Relaxed structures from a DFT study of As on Al's site at the As core of the perfect 60° dislocation in AlAs (F-43m)

They can include metastable forms and reference structures, such as a clean host or a free molecule. Learned potentials proposed many of the starting structures, and made any amorphous part.

The defect in the dipole's cell (Al287As289, charge +1, net moment 1 μB), relaxed in r2SCAN:
576
Lattice="18.933 -19.7561 -0.9002 22.6942 19.7561 0.4501 0 0 16.0645" pbc="T T T"
As 24.82 -0.43 -0.252
As 23.021 -3.701 -0.002
Al 18.338 -2.868 -0.01
Al 25.331 -2.863 0
Al 23.192 -6.165 0.13
As 16.095 -3.74 0.084
As 20.679 -16.879 0.204
Al 23.056 -16.049 0.194
As 23.214 -13.576 0.231
As 25.623 -10.273 0.226
Al 20.944 -9.453 0.216
As 20.884 -6.989 0.153
As 27.974 -6.913 0.19
Al 16.268 -6.188 0.217
Al 30.311 -5.987 0.248
As 30.358 -3.422 0.157
As 11.085 -0.621 0.241
Al 16.145 -16.059 0.262
As 16.299 -13.605 0.318
Al 25.568 -12.765 0.253
Al 18.599 -12.749 0.26
As 18.639 -10.289 0.26
Al 27.965 -9.433 0.264
Al 14.073 -9.494 0.371
As 14.01 -7.064 0.37
Al 11.609 -3.005 0.363
Al 32.901 -2.762 0.45
As 11.781 -10.298 0.488
Al 9.448 -6.355 0.582
As 40.485 -0.441 0.605
Al 35.975 0.43 0.642
As 7.139 -7.065 0.714
As 9.422 -3.957 0.676
As 33.583 -0.366 0.704
As 36.531 2.848 0.776
Al 5.165 -2.85 0.857
Al 32.194 3.943 0.945
Al 34.492 7.042 0.887
Al 1.227 0.442 1.041
As 32.175 6.344 0.996
As 5.776 -0.437 1.073
Al 8.207 0.394 1.065
As 29.931 3.112 1.062
Al 29.846 10.278 1.095
As 8.874 2.79 1.151
Al 27.586 7.076 1.172
As 27.545 9.498 1.193
Al 11.375 3.493 1.286
As 11.34 6.03 1.255
As 25.331 6.185 1.298
Al 13.673 6.951 1.315
As 13.678 9.467 1.253
As 20.686 9.45 1.33
Al 16.026 10.284 1.315
Al 22.993 10.289 1.295
As 23.048 12.747 1.323
As 16.091 12.769 1.314
Al 18.452 13.57 1.349
Al 25.353 13.603 1.273
Al 25.461 3.741 1.362
As 18.418 6.16 1.379
Al 20.728 6.988 1.363
As 18.658 16.034 1.407
As 25.538 16.059 1.353
Al 21.035 16.882 1.405
As 16.26 2.856 1.459
As 23.219 2.86 1.468
Al 18.571 3.696 1.474
As 14.406 -0.504 1.608
As 21.356 -0.435 1.747
As 28.265 -0.366 1.737
Al 16.661 0.406 1.668
Al 23.621 0.424 1.72
As 19.519 -3.71 2.019
As 26.621 -3.651 2.049
Al 21.8 -2.874 1.98
Al 30.257 0.918 2.004
Al 14.909 -2.908 2.064
Al 28.966 -2.762 2.098
Al 19.561 -16.038 2.219
Al 22.059 -12.744 2.238
As 22.11 -10.274 2.225
Al 24.437 -9.45 2.222
As 17.425 -7.009 2.224
As 24.402 -6.972 2.153
Al 19.707 -6.168 2.154
Al 26.729 -6.131 2.176
As 17.229 -16.907 2.258
As 19.731 -13.577 2.261
Al 15.201 -12.754 2.337
As 29.126 -10.32 2.289
Al 17.496 -9.463 2.272
As 31.483 -6.885 2.282
As 15.214 -10.316 2.358
Al 12.857 -6.271 2.386
Al 33.867 -6.136 2.418
As 12.723 -3.846 2.357
Al 10.629 -9.534 2.514
As 34.036 -3.655 2.464
Al 36.474 -2.868 2.521
As 10.594 -7.125 2.562
As 37.033 -0.444 2.639
Al 39.408 0.419 2.621
Al 6.045 -6.226 2.744
Al 8.429 -3.105 2.746
Al 32.661 0.692 2.749
As 6.124 -3.789 2.847
Al 35.527 3.776 2.801
As 33.234 3.059 2.925
As 35.599 6.203 2.871
As 2.305 -0.414 3.045
Al 31.036 7.1 3.026
As 9.011 -0.732 3.082
Al 4.685 0.436 3.071
As 5.25 2.867 3.112
Al 28.78 3.9 3.099
As 30.999 9.508 3.081
Al 7.675 3.637 3.155
As 7.791 6.127 3.171
As 28.744 6.308 3.161
Al 10.163 6.911 3.244
Al 12.511 10.339 3.243
Al 26.412 10.308 3.216
As 12.665 2.744 3.337
As 14.887 6.138 3.344
Al 24.176 7.007 3.311
As 17.195 9.449 3.33
As 24.127 9.457 3.295
Al 19.526 10.272 3.339
As 26.438 12.747 3.267
Al 21.923 13.578 3.34
As 26.611 2.904 3.371
Al 14.996 3.655 3.426
As 21.892 6.158 3.374
Al 17.221 6.973 3.375
As 19.593 12.738 3.353
As 22.13 16.037 3.405
Al 24.466 16.912 3.374
Al 13.133 0.292 3.529
As 19.767 2.86 3.504
Al 22.05 3.703 3.464
As 17.859 -0.436 3.728
Al 20.14 0.415 3.715
Al 27.048 0.493 3.7
As 24.823 -0.433 3.763
As 23.022 -3.704 4.015
Al 18.327 -2.87 4.001
Al 25.332 -2.866 4.016
Al 23.191 -6.169 4.147
As 16.081 -3.739 4.089
As 20.671 -16.876 4.223
Al 23.039 -16.035 4.218
As 23.207 -13.567 4.249
As 25.621 -10.273 4.24
Al 20.944 -9.458 4.232
As 20.883 -6.993 4.17
As 27.973 -6.917 4.205
Al 16.266 -6.19 4.23
As 30.358 -3.425 4.171
Al 16.146 -16.058 4.279
As 16.296 -13.602 4.336
Al 18.599 -12.752 4.277
Al 25.563 -12.764 4.266
As 18.637 -10.291 4.277
Al 27.964 -9.437 4.278
Al 30.311 -5.99 4.262
Al 14.077 -9.515 4.376
As 14.017 -7.089 4.362
Al 11.615 -3.038 4.387
As 11.102 -0.658 4.379
As 11.788 -10.324 4.491
Al 32.901 -2.762 4.464
Al 9.452 -6.398 4.602
As 40.484 -0.44 4.621
As 7.134 -7.075 4.727
As 9.44 -4.008 4.708
As 33.582 -0.365 4.718
Al 35.975 0.433 4.656
As 36.531 2.853 4.793
Al 5.145 -2.853 4.876
Al 34.495 7.022 4.897
Al 32.193 3.935 4.96
As 32.175 6.334 5.011
As 5.734 -0.437 5.097
Al 8.163 0.338 5.069
Al 1.224 0.444 5.058
As 29.931 3.104 5.077
Al 29.843 10.267 5.11
As 8.848 2.75 5.172
Al 27.583 7.071 5.186
As 27.541 9.494 5.208
Al 11.343 3.466 5.301
As 11.332 6.01 5.275
As 25.329 6.182 5.313
Al 13.665 6.938 5.332
As 20.68 9.445 5.346
As 13.674 9.457 5.27
Al 16.023 10.278 5.331
Al 22.987 10.285 5.31
As 23.042 12.744 5.339
As 16.09 12.764 5.33
Al 25.346 13.6 5.29
Al 25.461 3.738 5.376
As 18.409 6.151 5.395
Al 20.721 6.982 5.378
Al 18.451 13.567 5.366
As 18.658 16.032 5.424
As 25.523 16.056 5.371
Al 21.035 16.882 5.424
As 16.24 2.842 5.473
As 23.218 2.856 5.482
Al 18.557 3.686 5.489
As 14.35 -0.515 5.675
Al 16.628 0.391 5.698
Al 23.62 0.421 5.73
As 21.354 -0.439 5.752
As 28.265 -0.369 5.753
As 19.511 -3.713 6.031
Al 21.794 -2.878 5.993
Al 30.258 0.912 6.022
As 26.621 -3.653 6.065
Al 14.927 -2.916 6.088
Al 28.967 -2.765 6.113
Al 19.561 -16.038 6.242
As 22.11 -10.276 6.244
Al 24.438 -9.453 6.239
As 17.42 -7.011 6.239
As 24.402 -6.975 6.169
Al 19.703 -6.17 6.169
Al 26.729 -6.134 6.191
As 17.229 -16.906 6.276
As 19.731 -13.577 6.28
Al 22.059 -12.746 6.262
As 29.125 -10.319 6.304
Al 17.492 -9.464 6.289
As 31.482 -6.886 6.297
As 12.771 -3.925 6.331
Al 15.197 -12.75 6.357
As 15.207 -10.31 6.382
Al 12.876 -6.34 6.389
Al 33.866 -6.136 6.432
Al 10.637 -9.587 6.522
As 34.033 -3.655 6.479
Al 36.47 -2.868 6.535
As 10.614 -7.191 6.559
Al 39.404 0.42 6.636
Al 8.4 -3.167 6.746
As 37.03 -0.443 6.653
Al 6.037 -6.247 6.757
Al 32.662 0.691 6.767
Al 35.526 3.778 6.82
As 6.095 -3.81 6.86
As 33.233 3.059 6.942
As 35.596 6.206 6.894
Al 31.032 7.086 7.04
As 8.861 -0.767 7.145
As 2.291 -0.412 7.068
Al 4.658 0.455 7.09
As 5.239 2.878 7.131
Al 28.779 3.893 7.114
As 30.995 9.492 7.094
Al 7.66 3.65 7.162
As 7.786 6.134 7.183
As 28.74 6.3 7.175
Al 26.407 10.301 7.231
Al 10.159 6.912 7.257
Al 24.175 7.003 7.325
As 17.193 9.444 7.346
As 24.122 9.453 7.31
Al 12.51 10.339 7.258
As 26.428 12.738 7.282
As 12.637 2.738 7.376
As 26.609 2.899 7.386
Al 14.994 3.643 7.45
As 14.88 6.127 7.362
As 21.891 6.157 7.388
Al 17.217 6.967 7.392
Al 19.525 10.269 7.355
As 19.593 12.736 7.37
Al 21.923 13.577 7.358
As 22.13 16.036 7.425
Al 24.467 16.912 7.399
As 19.77 2.859 7.515
Al 22.051 3.702 7.477
Al 13.149 0.322 7.649
As 17.879 -0.44 7.73
Al 20.154 0.414 7.723
Al 27.046 0.489 7.715
As 24.82 -0.436 7.776
As 23.02 -3.706 8.029
Al 18.331 -2.873 8.021
Al 25.33 -2.867 8.03
As 16.086 -3.746 8.113
As 20.676 -16.876 8.245
Al 20.942 -9.456 8.249
As 20.881 -6.992 8.185
As 27.973 -6.915 8.22
Al 16.265 -6.196 8.249
Al 23.191 -6.17 8.162
As 30.358 -3.423 8.188
As 11.039 -0.895 8.244
Al 16.144 -16.058 8.296
Al 23.051 -16.044 8.259
As 23.211 -13.573 8.273
Al 18.598 -12.751 8.294
Al 25.565 -12.767 8.291
As 18.636 -10.29 8.293
As 25.623 -10.275 8.257
Al 27.964 -9.434 8.293
Al 30.311 -5.988 8.277
As 16.295 -13.602 8.353
Al 14.072 -9.507 8.407
As 14.009 -7.077 8.408
Al 11.624 -3.271 8.358
As 11.782 -10.315 8.529
Al 32.901 -2.761 8.48
Al 9.451 -6.52 8.593
As 9.43 -4.154 8.649
As 40.473 -0.441 8.637
As 7.118 -7.111 8.737
As 33.584 -0.366 8.736
Al 35.976 0.433 8.673
As 36.53 2.852 8.81
Al 5.158 -2.86 8.903
Al 34.493 7.029 8.925
Al 32.193 3.937 8.978
As 32.174 6.337 9.03
As 5.688 -0.42 9.127
Al 1.21 0.448 9.08
Al 8.038 0.435 9.128
As 29.93 3.107 9.095
Al 29.831 10.239 9.124
As 8.831 2.796 9.192
Al 27.579 7.06 9.202
As 27.531 9.478 9.222
As 11.33 6.03 9.294
As 25.324 6.176 9.328
As 13.675 9.462 9.285
Al 16.024 10.281 9.347
Al 22.993 10.288 9.328
As 16.089 12.766 9.345
Al 25.352 13.602 9.31
Al 11.359 3.499 9.352
Al 25.459 3.734 9.392
As 18.417 6.158 9.409
Al 13.67 6.945 9.352
Al 20.728 6.987 9.394
As 20.685 9.449 9.362
As 23.047 12.747 9.357
Al 18.448 13.568 9.38
As 18.652 16.033 9.438
As 25.532 16.059 9.394
Al 21.026 16.882 9.439
As 16.262 2.851 9.486
As 23.217 2.855 9.498
Al 18.574 3.694 9.502
As 14.417 -0.512 9.673
Al 16.676 0.404 9.698
Al 23.622 0.42 9.746
As 21.358 -0.439 9.766
As 28.264 -0.368 9.769
As 19.516 -3.713 10.048
Al 21.798 -2.877 10.009
Al 30.258 0.913 10.036
As 26.62 -3.652 10.081
Al 14.912 -2.927 10.1
Al 28.966 -2.763 10.129
As 24.402 -6.973 10.184
Al 19.705 -6.17 10.186
Al 26.729 -6.132 10.207
As 17.228 -16.906 10.293
Al 19.558 -16.037 10.259
As 19.731 -13.576 10.296
Al 22.058 -12.742 10.279
As 22.11 -10.273 10.26
As 29.128 -10.305 10.32
Al 17.494 -9.465 10.306
Al 24.438 -9.451 10.255
As 17.422 -7.012 10.257
As 31.484 -6.879 10.312
Al 15.197 -12.751 10.375
As 15.209 -10.312 10.402
Al 12.861 -6.297 10.434
Al 33.868 -6.132 10.449
As 12.731 -3.871 10.419
As 9.693 -0.84 10.43
As 34.035 -3.652 10.496
Al 10.633 -9.555 10.563
As 10.598 -7.15 10.615
Al 36.472 -2.866 10.553
Al 8.569 -3.115 10.659
As 37.03 -0.443 10.672
Al 39.405 0.42 10.657
Al 6.075 -6.2 10.764
Al 32.661 0.691 10.783
Al 35.525 3.778 10.838
As 6.22 -3.754 10.854
As 35.597 6.204 10.915
As 33.232 3.059 10.96
As 2.27 -0.415 11.086
Al 4.638 0.435 11.147
Al 28.779 3.897 11.133
Al 31.035 7.094 11.06
As 30.997 9.501 11.115
As 5.264 2.86 11.168
Al 7.693 3.653 11.223
As 7.795 6.141 11.211
As 28.742 6.305 11.193
Al 26.422 10.317 11.246
Al 10.166 6.931 11.283
Al 24.181 7.011 11.342
As 24.135 9.462 11.326
Al 12.514 10.348 11.274
As 26.462 12.759 11.294
As 12.7 2.764 11.377
As 26.61 2.902 11.403
As 14.9 6.153 11.377
As 21.897 6.163 11.405
Al 17.231 6.983 11.406
As 17.2 9.457 11.362
Al 19.53 10.275 11.37
As 19.592 12.74 11.385
Al 21.921 13.577 11.372
As 22.119 16.036 11.437
Al 24.452 16.908 11.412
As 19.775 2.864 11.532
Al 15.022 3.673 11.459
Al 22.056 3.707 11.494
Al 13.227 0.32 11.63
As 17.891 -0.433 11.748
Al 20.163 0.419 11.739
Al 27.048 0.492 11.732
As 24.822 -0.433 11.794
As 23.022 -3.704 12.046
Al 18.331 -2.869 12.033
Al 25.332 -2.865 12.047
As 16.085 -3.742 12.126
As 20.883 -6.99 12.202
As 27.974 -6.911 12.238
Al 23.192 -6.168 12.178
As 30.358 -3.421 12.204
As 20.675 -16.875 12.259
Al 16.143 -16.058 12.313
Al 23.048 -16.039 12.265
As 23.211 -13.568 12.286
Al 25.566 -12.758 12.309
Al 18.599 -12.75 12.311
As 18.637 -10.29 12.31
As 25.623 -10.268 12.275
Al 20.943 -9.455 12.265
Al 27.965 -9.429 12.312
Al 16.266 -6.191 12.265
Al 30.312 -5.986 12.295
As 16.296 -13.602 12.37
Al 14.074 -9.502 12.423
As 14.012 -7.073 12.425
As 11.138 -0.608 12.366
Al 11.646 -3.004 12.453
Al 32.901 -2.761 12.497
As 11.785 -10.312 12.551
Al 9.451 -6.345 12.63
As 9.45 -3.938 12.721
As 40.477 -0.439 12.658
Al 35.974 0.433 12.691
As 7.143 -7.055 12.757
As 33.581 -0.365 12.753
As 36.53 2.851 12.827
Al 5.121 -2.911 12.877
Al 34.493 7.032 12.943
As 8.195 0.35 12.964
Al 32.193 3.939 12.996
As 32.174 6.339 13.048
As 5.681 -0.537 13.109
Al 1.216 0.447 13.105
As 29.93 3.109 13.113
Al 29.849 10.284 13.14
As 8.963 2.847 13.222
Al 27.587 7.079 13.218
As 27.549 9.503 13.239
Al 11.424 3.554 13.346
As 11.367 6.076 13.306
As 25.333 6.188 13.345
As 13.688 9.488 13.301
Al 22.989 10.28 13.342
Al 25.34 13.575 13.317
Al 25.463 3.743 13.409
As 18.421 6.164 13.427
Al 13.693 6.979 13.366
Al 20.73 6.988 13.41
As 20.683 9.447 13.378
Al 16.035 10.295 13.363
As 23.037 12.734 13.369
As 16.095 12.777 13.362
Al 18.455 13.574 13.398
As 25.507 16.017 13.39
As 16.269 2.864 13.504
As 23.221 2.861 13.515
Al 18.578 3.702 13.52
As 18.657 16.037 13.457
Al 21.032 16.884 13.459
As 14.469 -0.497 13.685
Al 16.707 0.42 13.729
As 21.36 -0.434 13.787
As 28.264 -0.366 13.787
Al 23.625 0.425 13.763
Al 21.798 -2.873 14.025
As 19.515 -3.709 14.063
As 26.621 -3.65 14.098
Al 14.934 -2.909 14.125
Al 28.966 -2.762 14.146
Al 30.256 0.917 14.058
As 24.402 -6.971 14.202
Al 19.706 -6.167 14.202
Al 26.73 -6.13 14.225
As 17.229 -16.907 14.308
Al 19.559 -16.037 14.273
As 19.732 -13.575 14.311
Al 22.059 -12.741 14.292
As 22.111 -10.272 14.276
As 29.129 -10.306 14.338
Al 17.495 -9.462 14.322
Al 24.439 -9.449 14.273
As 17.423 -7.009 14.273
As 31.484 -6.878 14.33
Al 15.198 -12.748 14.39
As 15.211 -10.309 14.418
Al 12.864 -6.274 14.443
As 12.754 -3.851 14.43
Al 33.868 -6.131 14.466
As 34.035 -3.652 14.513
Al 10.628 -9.522 14.567
As 10.594 -7.11 14.615
Al 36.472 -2.867 14.57
As 37.03 -0.444 14.688
Al 39.404 0.42 14.674
Al 6.047 -6.231 14.792
Al 8.404 -3.087 14.756
Al 32.661 0.692 14.8
As 6.111 -3.799 14.879
Al 35.526 3.778 14.854
As 35.598 6.206 14.93
As 33.233 3.06 14.976
As 8.944 -0.685 15.075
As 2.311 -0.416 15.095
Al 4.703 0.421 15.119
Al 28.78 3.904 15.148
Al 31.036 7.107 15.074
As 30.999 9.517 15.129
As 5.275 2.855 15.152
Al 7.701 3.649 15.198
As 7.799 6.139 15.219
As 28.744 6.313 15.209
Al 10.17 6.929 15.293
As 24.129 9.457 15.343
Al 12.515 10.349 15.292
Al 26.414 10.307 15.265
As 26.438 12.743 15.313
As 12.698 2.771 15.387
As 26.611 2.906 15.42
As 14.901 6.154 15.393
As 21.896 6.162 15.422
Al 17.231 6.984 15.425
Al 24.18 7.008 15.359
As 17.202 9.459 15.379
Al 19.532 10.276 15.388
As 19.597 12.742 15.402
Al 21.927 13.579 15.389
Al 24.477 16.909 15.421
Al 15.022 3.673 15.48
Al 22.056 3.708 15.512
As 22.137 16.038 15.453
Al 13.17 0.32 15.571
As 19.775 2.866 15.551
Al 27.046 0.495 15.749
As 17.899 -0.431 15.778
Al 20.168 0.422 15.764
